Simulation summary

crystal	symmetry	method	remark	maximum zone-center phonon frequency (no LO-TO splitting) [cm^-1]
Fe₄Mn	C2/m, #12	MACE-MPA-0 (machine-learned potential)	without LO-TO splitting	231